Calculated properties

We ran TASK on substitutional carbon (C_O) near the interface in an amorphous SiO2-on-InGaZnO4 stack, both layers amorphous (1.2 Å into the amorphous SiO2 from interface 1) (remark: one site in one model; shallow levels aren't counted; includes a wider rearrangement of the stack; its depth differs with its charge) and found that its thermodynamically stable charge state with EF at the valence band maximum of amorphous InGaZnO4 is 6 e and its equilibrium charge state at EF = EC in a-InGaZnO4 is -1 e. We ran TASK on substitutional zinc (Zn_Hf) near the interface in an amorphous HfO2-on-InGaZnO4 stack, both layers amorphous (0.5 Å into the amorphous HfO2 from interface 2, at a site bonded to 8 O) (remark: one site in one model; shallow levels aren't counted; includes a wider rearrangement of the stack) and found that its thermodynamically stable charge state with EF at the valence band maximum of amorphous InGaZnO4 is 2 e and its equilibrium charge state at EF = EC in a-InGaZnO4 is -2 e.